First-principles data

ordered MoSe0.25Te1.75 in Pm, no. 6, (001) in-plane biaxial strain of -0.8% by rev-vdW-DF2 (remark: doubtful) => hole effective mass (harmonic mean over directions) 2.506 m_0